DFT results

Crystal	Space group	Case	Theory	ω at 50% κph accumulation [cm⁻¹]	ω at 90% κph accumulation [cm⁻¹]
Zr3Ni4Bi4	I-42m, No. 121	at 600 K	r2SCAN	40	101
Sr2Pt3O9	I23	at 600 K	r2SCAN	42	118
MgMnSi2O6	C2/c, No. 15	at 600 K	r²SCAN+U	94	500
GaP	P42/mnm	at 600 K	r2SCAN	57	123
AgSnF6	P-1, No. 2	at 300 K	r2SCAN	43	199
In2TiO5 (indium titanate)	Pnma, No. 62	at 600 K	r2SCAN	60	362
CuWO4 (cupric tungstate)	P-1, No. 2	at 600 K	r2SCAN	47	235
ordered ZnTe0.125Se0.875	F-43m, No. 216	at 300 K	r2SCAN	41	93
BiSc(BO3)2	R-3, No. 148	at 600 K	r2SCAN	63	314
BaCuO2 (barium cuprate)	Cmcm, No. 63	at 300 K	r2SCAN	83	289
rock-salt strontium monoselenide	Fm-3m, No. 225	at 300 K	r²SCAN+rVV10	83	130
Ag2FeGaO4	P-3m1	at 600 K	r²SCAN+U	89	243
BaFeF5	P2_1/c, No. 14	at 300 K	r²SCAN+U	36	87
CuCo4AlSe8	F-43m	at 300 K	r2SCAN	49	94
ScSnNbO6	P4_2nm, No. 102	at 300 K	r2SCAN	81	205
Mg2HfO4	Fd-3m, No. 227	at 300 K	r2SCAN	65	248